Computed values

| Compound | Symmetry | Case | experiment | Method | Remark | Surface energy [J/m2] |
|---|---|---|---|---|---|---|
| half-Heusler MgPtSb(1 1 0) surface | F4̄3m | thickness t = 9.0 Å | - | PBEsol | doubtful: it includes the strain energy of another functional's geometry | 1.12 |
| RuRh | C2/m | (001) surface, 9.2 Å film | - | PBE | - | 2.54 |
| orthorhombic NbMo₅(0 1 0) surface | Cmmm | thickness t = 8.9 Å | - | PBE | doubtful: it includes the strain energy of another functional's geometry | 2.66 |
| orthorhombic FeAsCl(0 1 0) surface | Pmn2₁ | thickness t = 17.2 Å | - | PBEsol | doubtful | 1.80 |
| IrO2 | P42/mnm | (110) surface, 6.4 Å film | - | PBE | - | 1.41 |
| cubic PtInGa(1 1 0) surface | F4̄3m | thickness t = 6.5 Å | - | PET-OMat-S (machine-learned potential) | - | 0.70 |
| hexagonal Co₂AsI(112̄0) surface | P6̄m2 | thickness t = 7.2 Å | - | BLYP | doubtful: it includes the strain energy of another functional's geometry | 0.00 |
| L10 CoPt(1 0 1) surface | P4/mmm | thickness t = 13.1 Å | - | MACE-MPA-0 (machine-learned potential) | - | 1.84 |
| hexagonal Sc₂In(112̄0) surface | P6₃/mmc | thickness t = 10.0 Å | - | MACE-MPA-0 (machine-learned potential) | - | 1.07 |
| orthorhombic YTlBr₄(0 1 0) surface | Cmmm | thickness t = 5.2 Å | - | PBEsol | - | 0.04 |
| Na3PS4 | I-43m | (001) surface, 13.8 Å film | - | PET-OMat-S+D3(BJ) (machine-learned potential) | - | 0.49 |
| orthorhombic RbYCdAs₂(0 1 0) surface | Cmc2₁ | thickness t = 15.0 Å | - | PET-OMat-S (machine-learned potential) | - | 0.73 |
| trigonal HfTi₂N₃(101̄0) surface | P3̄m1 | thickness t = 10.7 Å | - | PBE | - | 2.45 |
| orthorhombic tridymite (SiO2) | C2221 | (110) surface, 13.2 Å film | SiO2 (amorphous): mean surface energy = 0.259 J/m² (296 K, surface enthalpy, dried precipitated silica gel, heat of solution calorimetry) | SevenNet-l3i5 (machine-learned potential) | - | 1.73 |
| ferroelectric NaNO₂(0 1 0) surface | - | thickness t = 13.7 Å | - | PBE | - | 0.31 |
| monoclinic GeSi₂N₄(0 1 0) surface | P2₁/m | thickness t = 5.9 Å | - | revPBE | doubtful: it includes the strain energy of another functional's geometry | 2.15 |
| TiNiSi-type MnCoSi(1 0 0) surface | - | thickness t = 5.7 Å | - | LDA | doubtful: it includes the strain energy of another functional's geometry | 2.85 |
| rhombohedral ScAlN₂(101̄0) surface | R3̄m | thickness t = 5.3 Å | - | PBE | - | 2.76 |
| rhombohedral Ga₃Al₂As₄Sb(112̄0) surface | R3m | thickness t = 6.1 Å | - | vdW-DF-cx | doubtful: it includes the strain energy of another functional's geometry | 0.79 |
| TiN(0 0 1) surface | - | thickness t = 12.6 Å | - | PW91 | doubtful: it includes the strain energy of another functional's geometry | 1.18 |
| BN | F-43m | (110) surface, 7.6 Å film | - | PBEsol | - | 3.16 |
| orthorhombic HfZrN(1 0 0) surface | Pmn2₁ | thickness t = 6.6 Å | - | SevenNet-l3i5 (machine-learned potential) | - | 1.30 |
| CoPtAl2 | P4/mmm | (110) surface, 4.2 Å film | - | LDA | doubtful: it includes the strain energy of another functional's geometry | 2.11 |
| cubic TiNbRu₂(1 1 0) surface | Fm3̄m | thickness t = 4.4 Å | - | r²SCAN | doubtful: it includes the strain energy of another functional's geometry | 2.22 |
| monoclinic ZrO₂(0 1 0) surface | - | thickness t = 10.4 Å | ZrO2 (monoclinic, P21/c): mean surface energy = 1.9 J/m² (surface enthalpy, derived from experimental data) | PET-OMat-S (machine-learned potential) | - | 2.18 |
| tetragonal PtPb₄(1 0 1) surface | P4/nbm | thickness t = 4.4 Å | - | PBE | doubtful: it includes the strain energy of another functional's geometry | 0.35 |
| tetragonal Ru₂Al₃(0 0 1) surface | I4/mmm | thickness t = 21.4 Å | - | PBE | doubtful: it includes the strain energy of another functional's geometry | 1.33 |
| tetragonal WGe₂(0 0 1) surface | I4/mmm | thickness t = 12.3 Å | - | PET-OMat-S (machine-learned potential) | - | 1.30 |
| monoclinic Al₆As₄SbP(0 1 0) surface | Cm | thickness t = 6.1 Å | - | PET-OMat-S (machine-learned potential) | - | 0.74 |
| wurtzite CdTe(101̄0) surface | - | thickness t = 8.1 Å | - | r2SCAN+rVV10 | doubtful: it includes the strain energy of another functional's geometry | 0.32 |
| rhombohedral BiSb(112̄0) surface | R3m | thickness t = 11.0 Å | - | PET-MAD-S 1.6+D3(BJ) (machine-learned potential) | - | 0.72 |
| orthorhombic NiSi(0 0 1) surface | Pnma | thickness t = 5.5 Å | - | RPBE | doubtful: it includes the strain energy of another functional's geometry | 1.68 |